Simulation summary

- Mg3Au2In2Ge2 [Cm]: PBEsol density 7.476 g/cm³, mean distance to the nearest neighbour 2.674 Å, lattice constant a 11.65 Å, lattice constant b 4.123 Å, lattice constant c 8.739 Å, β of the conventional cell 117.1 °
- VGeO₄ [I4₁md, No. 109]: HSE06 calculated band gap 2.74 eV
- Sc₆GeS₅ [C2/m, No. 12]: SevenNet-0 (machine-learned potential) lowest optical phonon at the zone centre (negative if imaginary) 94.79 cm⁻¹
- α-Sn, substitutional niobium (Nb_Sn), 1 in 32: AM05 density of states within about 0.4 eV of the Fermi level 0.260 states/eV per atom
- In4P2AsSb [I-4], Se substituting for As, 1 in 5: PET-OMat-S (machine-learned potential) substitution energy -0.55 eV
- InMnF₃ [Ama2, No. 40], (100) facet, 6.1 Å film: HSEsol (remark: not the ground state) calculated band gap 3.74 eV
- Ta₃NbP₄ [Imm2, No. 44]: PET-OMat-S (machine-learned potential) (remark: without LO-TO splitting) top optical phonon 411 cm-1
- Sr₂MgGa₃Sn₄ [P-4m2, No. 115], neutral missing tin atom (v_Sn) (site 3 of 3), 30-atom cell: r²SCAN (remark: doubtful: a label or description may not fit the structure that was computed) mean outward shift of the defect site's first shell of neighbours -0.745 Å, largest shift of a host atom 2.268 Å
- Zn₂SiO₄-V [Imma, No. 74], tin incorporated on the silicon sublattice (Sn_Si), 1 in 4: HISS calculated widest gap near the Fermi level 4.454 eV, calculated gap between filled and empty levels 4.454 eV; vs measured: undoped Zn2SiO4 (willemite, R-3): band gap = 5.4 eV
- B2 NiAl [Pm-3m, No. 221], rhenium incorporated on the nickel sublattice (Re_Ni), 1 in 16: LDA substitution energy 1.50 eV
- Al₃AsSb₂ [P6₃mc, No. 186], (10-10) facet, 11.0 Å film: PBEsol surface energy 0.54 J/m2
- NbVO₅ [Pnma, No. 62], manganese incorporated on the vanadium sublattice (Mn_V), 1 in 4: PBEsol substitution energy 3.80 eV
- Sc5Si2Te [Fmmm], neutral Te-on-Sc antisite (9-fold site), 32-atom cell: r²SCAN density of states within about 0.4 eV of the Fermi level 1.000 states/eV per atom
- SrPtGa₃ [Cmcm, No. 63], (100) facet, 6.3 Å film: MACE-MPA-0 (machine-learned potential) surface energy 0.90 J/m2
- scrutinyite-type SnO₂, palladium incorporated on the tin sublattice (Pd_Sn), 1 in 8: r²SCAN+D3(BJ)-ATM substitution energy 4.70 eV
- TaIr₃Al₂ [P4/mmm, No. 123]: r²SCAN density of states within about 0.4 eV of the Fermi level 0.286 states/eV per atom
- GdNbO4 [P2/c], (001) surface, 10.6 Å film: HSE03 largest spin moment on one atom 6.948 μB
- Hf₆CN₅ [R-3, No. 148], phosphorus incorporated on the nitrogen sublattice (P_N) (site 1 of 3), 1 in 20: mTASK density of states within about 0.4 eV of the Fermi level 0.185 states/eV per atom
- La₃PdAl₃Si₂ [P31m, No. 157], neutral aluminum antisite on the silicon site (Al_Si), 27-atom cell, from the pure elements: PBEsol defect formation energy 0.83 eV
- orthorhombic perovskite NaCoF₃, (100) facet, 11.2 Å film: HISS (remark: not the ground state) net moment 0.60 μB/atom
- CaMgAl₄ [F-43m, No. 216], neutral missing aluminum atom (v_Al), 48-atom cell, from the pure elements: optB88-vdW (remark: doubtful: it includes the strain energy of another functional's geometry) defect formation energy 0.69 eV
- RhNi₃ [Pm-3m, No. 221], (111) facet, 4.1 Å film: PBEsol surface energy 2.16 J/m2
- FrPbSb [C2/m, No. 12], (010) facet, 9.2 Å film: HISS electron affinity 2.96 eV
- RbLiZnS₂ [I-4m2, No. 119]: HSE06 mean electron mass 0.26 m_e